{"formula": "monoclinic C10H18CaCl2N2O4", "sg": "P2_1/c, monoclinic", "xc": "r²SCAN+rVV10", "elastic modulus c11 [GPa]": 33.6, "elastic modulus c12 [GPa]": 10.9, "elastic modulus c13 [GPa]": 14.9, "elastic modulus c22 [GPa]": 45.5, "elastic modulus c23 [GPa]": 15.1, "elastic modulus c33 [GPa]": 35.1}
{"formula": "rhombohedral Ba7CaIr2O12", "sg": "R32, rhombohedral", "xc": "DFT-r2SCAN", "basal-plane hole effective mass [m0]": 3.8, "m*_h,∥c [m0]": 2.1}
{"formula": "monoclinic Na3Mg2NpO6", "sg": "C2/m, monoclinic", "xc": "r²SCAN+U", "fully spin-polarised energy range at the top of the valence band [eV]": 1.36, "energy of the other spin channel's band edge above the conduction band minimum [eV]": 0.53}
{"formula": "NaLiZnS2", "sg": "P3m1", "xc": "DFT-r2SCAN", "ΔH_f [eV/atom]": -1.26}
{"formula": "C6H4BrClO", "sg": "P21/c", "xc": "DFT-HSE06", "theoretical energy band gap [eV]": 4.47}
{"formula": "monoclinic SrPuH2Cl8", "sg": "C2/m, monoclinic", "xc": "r²SCAN+rVV10", "net magnetization [T]": 0.14}
{"formula": "tetragonal Rh4PtZn2Ga", "sg": "P4/mmm, tetragonal", "xc": "DFT-r2SCAN", "reflectivity (450 nm) [%]": 59, "reflectivity (550 nm) [%]": 62, "reflectivity (633 nm) [%]": 63, "reflectivity (650 nm) [%]": 63}
{"formula": "monoclinic KBaBP2O8", "sg": "Cc, monoclinic", "xc": "DFT-r2SCAN", "electron DOS effective mass [m0]": 0.57, "effective density of states at the conduction band edge at 300 K [cm^-3]": 1.1e+19, "energy separation to the next conduction band [eV]": 1.07, "effective hole mass [m0]": 47, "DOS effective mass m*_DOS (holes) [m0]": 27, "N_V (300 K) [cm^-3]": 3.6e+21}
{"formula": "monoclinic Na3Sr2UTe6", "sg": "C2/m, monoclinic", "xc": "r²SCAN+rVV10", "electron DOS effective mass [m0]": 6.9, "effective density of states at the conduction band edge at 300 K [cm^-3]": 4.5e+20, "energy separation to the next conduction band of the same spin [eV]": 0.00, "effective hole mass [m0]": 1.9, "DOS effective mass m*_DOS (holes) [m0]": 4.4, "N_V (300 K) [cm^-3]": 2.3e+20}
{"formula": "SrSeF", "sg": "Immm", "xc": "DFT-r2SCAN", "average Bader volume of Sr [Å³]": 18.1, "average Bader volume of Se [Å³]": 31.8, "average Bader volume of F [Å³]": 16.6}
{"formula": "Rb2Tl2Te2S", "sg": "C2/m", "xc": "r²SCAN+rVV10", "zz component of the Te electric-field-gradient tensor in its principal axis system [×10²¹ V/m²]": -18.6, "Te quadrupolar asymmetry parameter η_Q": 0.10, "zz component of the S electric-field-gradient tensor in its principal axis system [×10²¹ V/m²]": 21.6, "S quadrupolar asymmetry parameter η_Q": 0.02, "modulus of the sulfur nuclear quadrupole coupling e²Qq/h [MHz]": 36.3, "max. NQR freq. (S) [MHz]": 18.1}
{"formula": "ErNiGe2", "sg": "Immm", "xc": "DFT-r2SCAN", "5d-projected electron count per Er site in the occupied bands": 2.3, "mean energy of the filled erbium 5d states measured from the Fermi level [eV]": -3.19, "3d-projected electron count per Ni site in the occupied bands": 8.9, "mean energy of the filled nickel 3d states measured from the Fermi level [eV]": -2.47, "4s-projected electron count per Ge site in the occupied bands": 1.4, "mean energy of the filled germanium 4s states measured from the Fermi level [eV]": -9.08}
{"formula": "coronene (C24H12)", "xc": "r²SCAN+SOC", "spin splitting of the valence band [meV]": 0.00, "linear spin-splitting coefficient for holes [eV Å]": 0.00, "spin splitting of the conduction band [meV]": 0.00, "conduction-band spin-splitting constant α [eV Å]": 0.00}
{"formula": "tetragonal Pt9GaSn2", "sg": "P4/mmm, tetragonal", "xc": "DFT-r2SCAN", "L* value": 84, "color coordinate a*": -2, "CIELAB b*": 2, "colour coordinate C* (CIELAB)": 3}
{"formula": "tetragonal PbO2 (lead dioxide)", "sg": "I4/m, tetragonal", "xc": "DFT-r2SCAN", "ΔH_f [eV/atom]": -0.89, "lab value": "PbO2 (tetragonal, P42/mnm): formation enthalpy = -276.6 kJ/mol (293 K)"}
{"formula": "triclinic C20H10F10", "sg": "P-1, triclinic", "xc": "r²SCAN+rVV10", "average Bader charge of C [e]": 0.30, "average Bader charge of H [e]": 0.07, "average Bader charge of F [e]": -0.67}